| formula | symmetry | case | method | remark | energy of formation [eV/atom] | expt. |
|---|---|---|---|---|---|---|
| O6 Ru1 Sr2 Zr1 | C2/m | - | DFT-PBE | doubtful: it includes the strain energy of another functional's geometry | -2.56 | - |
| K1 O6 Sc1 Zr2 | Pmm2 | - | DFT-PBE | - | -3.05 | - |
| ordered Sc$_{0.5}$Al$_{0.25}$In$_{0.25}$N | Imma | Imma ordering, 62% unlike pairs | PET-MAD-S 1.6 (machine-learned potential) | - | -1.36 | - |
| PdO | Fm-3m | - | MACE-MPA-0 (machine-learned potential) | - | -0.12 | PdO (P42/mmc): formation enthalpy -27.6 kcal/mol, or -0.598 eV/atom (298 K) |
| I3 O9 V1 | P6$_{3}$ | - | PBE+U | - | -1.15 | - |
| Ge1 O2 Zn1 | P4mm | - | rev-vdW-DF2 | - | -1.14 | - |
| ordered In$_{0.8}$Al$_{0.2}$P$_{0.6}$Sb$_{0.4}$ | Cm | - | PET-OMat-S+D3(BJ) (machine-learned potential) | - | -0.14 | - |
| PtOS | Cmmm | - | DFT-PBE | - | -0.17 | - |